First-principles data

Crystal; Space group; System; Theory; Remark; Substitutional energy [eV]
Hf3Ta2Ge3; P63/mcm; As substituting for Ge, 1 in 12; PBEsol; -; -0.06
MgAl2O4; Cmcm; Se substituting for O (next to 2 Al and 2 Mg), 1 in 40; r²SCAN+D3(BJ); -; 8.34
SrYCuS3; Cmcm, orthorhombic; phosphorus substituting for sulfur (5-fold site), 1 in every 18 substituted; PET-MAD-S 1.6+D3(BJ) (machine-learned potential); -; 2.67
MgSc2In; Cmcm, orthorhombic; lead substituting for indium, 1 in every 12 substituted; LDA; doubtful: it includes the strain energy of another functional's geometry; -0.13
stannite-type Cu2ZnSnSe4; -; ruthenium substituting for copper, 1 in every 8 substituted; r²SCAN+D3(BJ)-ATM; doubtful: it includes the strain energy of another functional's geometry; 1.97
Pt2Te3; C2/m; Li substituting for Pt (next to 3 Pt and 3 Te), 1 in 12; TM; doubtful: it includes the strain energy of another functional's geometry; 0.60
Sb2AsS2; C2/m, monoclinic; chromium substituting for antimony (3-fold site), 1 in every 12 substituted; MACE-MPA-0+D3(BJ) (machine-learned potential); -; 0.71
La9AlSn2; P4/mmm, tetragonal; lead substituting for tin, 1 in every 4 substituted; vdW-DF3-opt1; doubtful: it includes the strain energy of another functional's geometry; 0.36
Cs2SbOF5; I4mm, tetragonal; rubidium substituting for cesium, 1 in every 8 substituted; PET-MAD-S 1.6 (machine-learned potential); -; 0.17
Ag3Sn; I4/mmm, tetragonal; cadmium substituting for silver (site 1 of 2), 1 in every 24 substituted; r²SCAN+SOC; doubtful: it includes the strain energy of another functional's geometry; 0.15
Ba2LuBiO6; C2/m, monoclinic; germanium substituting for bismuth, 1 in every 4 substituted; MS1; doubtful: it includes the strain energy of another functional's geometry; -0.58
Hf3Ti5Si8; Pm; Ga substituting for Si (site 4 of 8), 1 in 16; PBEsol; -; 0.65
Mg2HfPd9; P4/mmm, tetragonal; indium substituting for magnesium, 1 in every 4 substituted; PBEsol; -; -0.06
Co2AgS4; I41/amd; Bi substituting for Ag, 1 in 4; PET-OMat-S (machine-learned potential); -; 0.38
chalcopyrite AgAlSe2; I-42d, tetragonal; zinc substituting for silver, 1 in every 10 substituted; r2SCAN; -; 0.91
Mg2WRh3; P4/mmm, tetragonal; tin substituting for magnesium, 1 in every 8 substituted; HSE06; -; -0.90
K2PbSn2Se4; C2/m, monoclinic; germanium substituting for tin, 1 in every 12 substituted; r²SCAN+rVV10; -; 0.38
Sc2GeTe; R3m, rhombohedral; selenium substituting for tellurium, 1 in every 7 substituted; LDA; doubtful: it includes the strain energy of another functional's geometry; -0.62
Sc6GeS5; C2/m, monoclinic; boron substituting for sulfur (site 3 of 3), 1 in every 20 substituted; LDA; doubtful: it includes the strain energy of another functional's geometry; 3.26
ScBiRu2O6; R3; Hf substituting for Sc, 1 in 4; PBEsol; doubtful: it relaxed to a cell whose proportions differ from the given one's by over 8%; 0.16
Cu2CoCrO4; C2/m, monoclinic; fluorine substituting for oxygen (next to 3 Co and 1 Cu), 1 in every 16 substituted; optB88-vdW; doubtful: it includes the strain energy of another functional's geometry; 0.70
fluorite-type PtIn2; -; silicon substituting for indium, 1 in every 16 substituted; PBEsol; -; 0.27
La2ScIr4Sb3; C222; Pd substituting for Ir (site 1 of 3), 1 in 12; HSE06; -; -0.42
ordered Sn0.8Ge0.2S0.8Se0.2; Cm, monoclinic; antimony substituting for tin (site 1 of 4), 1 in every 12 substituted; r2SCAN; doubtful: it includes the strain energy of another functional's geometry; 1.21